First-principles data

r2SCAN predicts that the Pt3Te8(02-21) surface in R-3, #148 (remark: perhaps lowered by a distortion) has a surface energy of 0.32 J/m².